{"compound": "4H-SiC", "system": "complex formed by Al on the Si site and Mg on the Si site, 4H polytype, charge -1, spin 1, on the hexagonal site of Si and the quasi-cubic site of Si, about Cs symmetry, nucleus: C with 3 Si at 1.85 to 1.86 Å and 1 Al at 1.99 Å, 3.01 Å from the atom with the most spin", "method": "r2SCAN on HSE06 geometries", "remark": "in a test radical the isotropic part was over 25% off the all-electron value", "isotropic ¹³C hyperfine coupling a [MHz]": 10.8, "axial ¹³C hyperfine coupling b (A∥ = a + 2b) [MHz]": 3.82}
{"compound": "adsorbed Cu monomer on O-modified Pt(111) (¼ ML O)", "method": "r2SCAN+rVV10", "remark": "this method missed its lab check on metal adatoms; the program warned about an electronic state; the added element's arrangement is assumed", "adsorption energy from the free atom (negative if bound) [eV]": -3.221}
{"compound": "BAs (F-43m) with Si on 1.56% of the B sites (5.7×10²⁰ cm⁻³)", "system": "periodic array of neutral dopants, at the undoped r2SCAN lattice, no spin-orbit coupling", "method": "TASK on r2SCAN geometries", "remark": "not checked against measurements", "band velocity relative to the undoped band's (corrected for the array's band folding, at the Fermi surface)": 0.99, "spectral weight kept by the unfolded band (at the Fermi surface) [%]": 95, "share of the band on Si (at the Fermi surface) [%]": 2.9, "share of the band on the replaced atom before doping (at the Fermi surface) [%]": 0.7}
{"compound": "In-Ga-Zn oxide (amorphous, 1:2:1 metal atomic ratio)", "system": "O atom (neighbours Ga at 1.81 Å (which has 4 O), Ga at 1.85 Å (4 O), Zn at 1.98 Å (4 O)), defect-free, quenched sample 5, rearranged to a lower form, 1 eV broadening, energy scale calibrated to ZnO's measured peak", "method": "r2SCAN with a full core hole", "remark": "not checked against measurements; a learned potential made the glass", "peak cross-section of the O K-edge absorption (1st of 3 peaks) [Mb]": 1.19, "peak cross-section of the O K-edge absorption (2nd of 3 peaks) [Mb]": 0.92, "peak cross-section of the O K-edge absorption (3rd of 3 peaks) [Mb]": 0.45}
{"compound": "surface reaction SiH2Cl2* → SiH2Cl* + Cl* on NiSi (111), Ni/Si-terminated, carrying 1.9 EtCp per nm² beforehand", "system": "1.54 nm² cell", "method": "harmonic transition-state theory on r2SCAN+rVV10//rev-vdW-DF2", "remark": "the same calculation in rev-vdW-DF2 missed its lab check on clean surfaces' barriers; only an estimate, as no saddle converged", "log10 of the backward rate constant in s⁻¹ (300 °C, per site at unit coverages)": -1.2}
{"compound": "In-Ga-Zn oxide (amorphous, 5:1:3 metal atomic ratio)", "system": "O atom (bonded to 3 In and 1 Zn at 2.00 to 2.42 Å), defect-free, quenched sample 6", "method": "r²SCAN", "remark": "such values missed their lab check; a learned potential made the glass", "quadrupole coupling C_Q of ¹⁷O [MHz]": 2.61, "field-gradient asymmetry η": 0.82}
{"compound": "Re cluster with 4 atoms on θ-TaN(0001), the next N sites being fully occupied by NH", "system": "unreacted with the surface", "method": "PBEsol", "remark": "the same calculation in r2SCAN+rVV10 missed its lab check; a lower flat form between the capping groups may have been missed; rests on an intact structure that is metastable against reacting with the surface; an idealized termination", "energy of the heaped or upright form less the flat-lying form [eV]": -4.61}
{"compound": "alpha-Al2O3", "system": "interstitial Ag, net spin 1 μB at charge 0 and 0 μB at charge -1, in a metastable form at charge 0", "method": "DD-r2SCAN", "remark": "one charge is never the lowest (negative U); such values missed their lab check", "emission width at 0 K (electron capture at charge 0) [eV]": 0.57, "emission width at 0 K (hole capture at charge -1) [eV]": 0.65}
{"compound": "anatase TiO2", "system": "Co on the Ti site, net spin 3 μB at charge +2 and 2 μB at charge +1, in a metastable form at charge +2", "method": "HISS", "remark": "the same atoms are lower as another defect; other motions may carry the capture; such barriers missed their lab check, and real ones can be far lower", "Marcus capture barrier (electron capture at charge +2) [eV]": 0.90}
{"compound": "Al2SiO5 (amorphous)", "system": "reaction Al-O + HBr → Al-Br + H-O of one molecule with one Al-O bond, lowest found in a search over such bonds", "method": "r2SCAN on r2SCAN+rVV10 geometries", "remark": "barely checked against measurements; a learned potential made the glass; probably about 0.2 eV too low, to judge by coupled cluster on molecules; the search is unsure in glasses with a metal; the molecule may have easier ways to react", "transition-state energy (relative to the free gas and the empty glass) [eV]": 0.17}
{"compound": "orthorhombic IrSi", "space_group": "Pnma", "system": "neutral Si vacancy", "method": "optB86b-vdW on r2SCAN geometries", "remark": "not checked against measurements", "formation energy (against bulk Si) [eV]": 3.47}
{"compound": "orthorhombic RhSi", "space_group": "Pnma", "system": "vacancy-mediated migration of Ag, on Si's site, paired with a vacancy of Si, axes b < a < c, rich limits set by the pure elements or spontaneous vacancies, ignoring other compounds", "method": "r²SCAN", "remark": "this method missed its lab check; diffusion in real samples may be far faster", "activation energy of diffusion with equilibrium vacancies (Rh-rich) [eV]": 1.74, "activation energy of diffusion with equilibrium vacancies (Si-rich) [eV]": 3.44}
{"compound": "InP", "space_group": "F-43m", "system": "ordered alloy with Si on 1 of 8 P sites, neutral In8P7Si cell of symmetry F-43m, in tension along [111], other stresses relaxed", "method": "HSE06 on r2SCAN geometries", "remark": "not checked against measurements; a rough estimate, from a coarse k-mesh; earlier instabilities weren't tested", "ideal tensile strength (estimated at r2SCAN's peak strain) [GPa]": 12.1}
{"compound": "the reaction MoCp(CO)2(NO)* → MoCp(CO)(NO)* + CO* on Mo(110) precovered with 4.6 NH per nm²", "system": "1.75 nm² cell", "method": "r2SCAN+rVV10//rev-vdW-DF2", "remark": "the same calculation in rev-vdW-DF2 missed its lab check on clean surfaces' barriers; an adsorbed state may be short-lived", "activation barrier from the adsorbed reactant [eV]": 0.45}
{"compound": "YAG (Y3Al5O12)", "space_group": "Ia-3d", "system": "interstitial Pd", "method": "DD-RSH-CAM", "remark": "a lower state may be missing; this method missed its lab check on levels", "zero phonon line (electron capture at charge +2) [eV]": 4.53, "relaxation energy (electron capture at charge +2) [eV]": 2.28, "emission peak if radiative (electron capture at charge +2) [eV]": 2.25, "emission width at 300 K (electron capture at charge +2) [eV]": 0.96}
{"compound": "interstitial K near the interface of amorphous SiO2 on amorphous InGaZnO4", "system": "2.0 Å into the amorphous SiO2 from interface 2, bonded to 6 O at charge +1", "method": "HISS", "remark": "one site in one model; shallow levels aren't counted", "stable charge across the gap of amorphous InGaZnO4 [e]": 1}